Computed values

Crystal; Theory; Remark; Formation energy relative to SiH₄(g) and H₂(g) [eV]
Si2 adsorbed on Si-terminated NiSi2(111); optB88-vdW//rev-vdW-DF2; "the same calculation in rev-vdW-DF2 missed its lab check; an adsorbate's atoms are at most weakly bonded to each other; some starts fell apart, so it may be short-lived"; 0.76